Simulation summary

Calculations on Pnnm CaCl2(010) on Imma SiB3(100), fit 2 with r2SCAN+rVV10 yield a work of separation of 0.895 J/m², a shortest distance across of 1.89 Å and an interface dipole of 0.107 eV.
Calculations on a film of magnesium titanate (0001) (R-3) on chromia(0001) (R-3c) with r2SCAN+rVV10 yield a work of separation of 3.35 J/m², a shortest distance across of 2.06 Å and an interface dipole of -2.17 eV.
Calculations on magnesium fluoride (110) (P4_2/mnm) on a cadmium sulfide (10-10) (P6_3mc) substrate with r2SCAN+rVV10 with HSE06 band edges yield a valence offset (film less substrate) of -4.11 eV and a conduction offset (film less substrate) of 3.33 eV.
With r2SCAN+rVV10, we obtain for a film of platinum(110) (Fm-3m) on Sc3InN(110) (Pm-3m), fit 3 a work of separation of 4.82 J/m², a shortest distance across of 2.48 Å and a contact potential of 2.60 eV.